{"compound": "amorphous InGaZnO4 of low density (5.53 g/cm³)", "system": "Ga atom (bonded to 4 O; to 5 O without the defect; 2.09 Å from the defect) at an O vacancy (charge +2; the missing O was bonded to 3 In and 1 Ga; nearest metals Ga at 2.1 Å, In at 2.4 Å, In at 2.4 Å, In at 2.6 Å and In at 3.1 Å)", "method": "r2SCAN", "remark": "such values missed their lab check; a learned potential made the glass", "quadrupole coupling C_Q of ⁷¹Ga [MHz]": 14.2, "field-gradient asymmetry η": 0.50}
{"compound": "amorphous In-Ga-Zn oxide (In:Ga:Zn = 2:1:1)", "system": "Ga atom (bonded to 4 O; 3.02 Å from the defect) at an O vacancy holding one H (charge -1; as H on metal; the missing O was bonded to 1 In, 1 Ga and 1 Zn; nearest metals Zn at 1.9 Å, In at 2.2 Å, Ga at 2.4 Å, Ga at 3.0 Å and Ga at 3.4 Å)", "method": "HSE06 on r²SCAN geometries", "remark": "such values missed their lab check; a learned potential made the glass; metals trap two of the electrons, and in HSE06 such forms are almost never as stable as charge +1; includes a lasting rearrangement of the glass", "quadrupole coupling C_Q of ⁷¹Ga [MHz]": 25.5}
{"compound": "In-Ga-Zn oxide (amorphous, 1:3:2 metal atomic ratio)", "system": "Ga atom (bonded to 5 O; 3.86 Å from the defect) at an O vacancy (charge +2; the missing O was bonded to 1 In, 1 Ga and 1 Zn; nearest metals Zn at 2.4 Å, In at 2.5 Å, Ga at 2.8 Å, Zn at 3.1 Å and Zn at 3.3 Å)", "method": "HSE06 on r²SCAN geometries", "remark": "such values missed their lab check; a learned potential made the glass", "quadrupole coupling C_Q of ⁷¹Ga [MHz]": 31.2}
{"compound": "In-Ga-Zn oxide (amorphous, 1:2:1 metal atomic ratio)", "system": "Ga atom (bonded to 4 O at 1.81 to 1.89 Å) (the highest in coupling of 3 such), defect-free, quenched sample 4", "method": "r2SCAN", "remark": "such values missed their lab check; a learned potential made the glass", "quadrupole coupling C_Q of ⁷¹Ga [MHz]": 18.7, "field-gradient asymmetry η": 0.03}
{"compound": "a-InGaO (In:Ga = 1:1)", "system": "Ga atom (bonded to 4 O; 3.48 Å from the defect) at interstitial H (charge -1; as H on metal; nearest metals Ga at 1.7 Å, In at 2.0 Å, Ga at 3.3 Å, In at 3.3 Å and In at 3.4 Å)", "method": "HSE06 on r²SCAN geometries", "remark": "such values missed their lab check; a learned potential made the glass; usually not the lowest form at this charge", "quadrupole coupling C_Q of ⁷¹Ga [MHz]": 21.4}
{"compound": "In-Ga-Zn oxide (amorphous, 1:1:2 metal atomic ratio)", "system": "Ga atom (bonded to 4 O at 1.82 to 1.91 Å) (the lower in coupling of 2 such), defect-free, quenched sample 1", "method": "r2SCAN", "remark": "such values missed their lab check; a learned potential made the glass", "quadrupole coupling C_Q of ⁷¹Ga [MHz]": -15.7, "field-gradient asymmetry η": 0.74}
{"compound": "a-GaZnO (Ga:Zn = 5:1)", "system": "Ga atom (bonded to 4 O; 3.66 Å from the defect) at an O vacancy (charge 0; the missing O was bonded to 3 Ga; nearest metals Ga at 1.6 Å, Ga at 1.6 Å, Ga at 2.3 Å, Ga at 3.3 Å and Ga at 3.7 Å)", "method": "LAK on r²SCAN geometries", "remark": "such values missed their lab check; a learned potential made the glass; the sign means little, as η is near 1", "quadrupole coupling C_Q of ⁷¹Ga [MHz]": -16.1}
{"compound": "amorphous Ga2O3", "system": "Ga atom (bonded to 5 O at 1.83 to 2.02 Å), defect-free, quenched sample 2", "method": "r2SCAN", "remark": "such values missed their lab check; a learned potential made the glass", "quadrupole coupling C_Q of ⁷¹Ga [MHz]": -16.5, "field-gradient asymmetry η": 0.37}